DFT results

BiAmO3 (space group C2/m)
functional: r2SCAN shifted to the HSE06 gap
calculated onset above band gap: 0.01 eV
onset of direct absorption at 10 per μm: 2.54 eV
direct absorption at 589 nm: 1.8 per μm
efficiency of an ideal solar cell 0.5 μm thick by direct absorption: 20.0 %

RbTlHfS3 (space group P21/m)
functional: r2SCAN+rVV10 shifted to the HSE06 gap
calculated onset above band gap: 0.28 eV
onset of direct absorption at 10 per μm: 3.05 eV
direct absorption at 589 nm: 0.086 per μm
efficiency of an ideal solar cell 0.5 μm thick by direct absorption: 14.1 %

CsNaTlSb (space group R3m)
functional: r2SCAN+rVV10 shifted to the HSE06 gap
calculated onset above band gap: 0.30 eV
onset of direct absorption at 10 per μm: 1.42 eV
direct absorption at 589 nm: 24 per μm
efficiency of an ideal solar cell 0.5 μm thick by direct absorption: 24.1 %

ZnCr2PaO8 (space group F222)
functional: r2SCAN+U shifted to the HSE06 gap
calculated onset above band gap: 0.06 eV
onset of direct absorption at 10 per μm: 2.20 eV
direct absorption at 589 nm: 0.00 per μm
efficiency of an ideal solar cell 0.5 μm thick by direct absorption: 17.9 %

Sr3In2N4 (space group C2/c)
functional: r2SCAN shifted to the HSE06 gap
calculated onset above band gap: 0.08 eV
onset of direct absorption at 10 per μm: 2.93 eV
direct absorption at 589 nm: 4.1 per μm
efficiency of an ideal solar cell 0.5 μm thick by direct absorption: 24.8 %

Y2ReO5 (space group I4/m)
functional: r2SCAN shifted to the HSE06 gap
calculated onset above band gap: 0.08 eV
onset of direct absorption at 10 per μm: 3.76 eV
direct absorption at 589 nm: 1.1 per μm
efficiency of an ideal solar cell 0.5 μm thick by direct absorption: 17.3 %

Rb2MnTiS4 (space group Fddd)
functional: r2SCAN+rVV10 shifted to the HSE06 gap
calculated onset above band gap: 0.51 eV
onset of direct absorption at 10 per μm: 3.57 eV
direct absorption at 589 nm: 0.00 per μm
efficiency of an ideal solar cell 0.5 μm thick by direct absorption: 5.7 %

Tl2RhF6 (space group P-3m1)
functional: r2SCAN shifted to the HSE06 gap
calculated onset above band gap: 0.07 eV
onset of direct absorption at 10 per μm: 2.91 eV
direct absorption at 589 nm: 3.7 per μm
efficiency of an ideal solar cell 0.5 μm thick by direct absorption: 17.2 %